Within r2SCAN, ZnAlON (Pca21) (at 300 K) is found to have a median heat-carrier speed in the least thermally conductive direction of 2.6 km s⁻¹ and a median heat-carrier lifetime in the least thermally conductive direction of 81 ps. Within r2SCAN+rVV10, ZrOTe (P4/nmm) (at 600 K) is found to have a median heat-carrier speed in the least thermally conductive direction of 1.6 km s⁻¹ and a median heat-carrier lifetime in the least thermally conductive direction of 91 ps.